Ho4GeSi3 (Pmm2)
functional: r²SCAN
incompressibility: 96 GPa

lithium aluminum selenide (No. 122)
functional: r2SCAN+rVV10
incompressibility: 42 GPa

GdSnTe (P4/nmm)
functional: r²SCAN
incompressibility: 57 GPa

Hf3ON (No. 161)
functional: r²SCAN
incompressibility: 213 GPa

perovskite dysprosium chromite
functional: r2SCAN+U
incompressibility: 211 GPa

MoRu3 (P-6m2)
functional: r²SCAN
incompressibility: 315 GPa

Fe3Co4Ga (No. 123)
functional: r²SCAN
incompressibility: 205 GPa

Zr4N (No. 10)
functional: r²SCAN
incompressibility: 124 GPa

TmCo2Ga3 (No. 191)
functional: r²SCAN
incompressibility: 125 GPa

Zn2Cr5(PO4)6 (No. 2)
functional: r2SCAN+U
incompressibility: 146 GPa

CdClF (R-3m)
functional: r2SCAN+rVV10
incompressibility: 32 GPa

Na6WP4 (No. 186)
functional: r²SCAN
incompressibility: 32 GPa